First-principles data

Crystal, Space group, Theory, Remark, Result
Br6HfTl2, C2/m, PET-MAD-S 1.6 (machine-learned potential), without LO-TO splitting, highest-frequency Γ mode without LO–TO splitting 205 cm-1
Ag2CaSiTe4, I-42m, EV93, -, effective mass of electrons 0.29 mₑ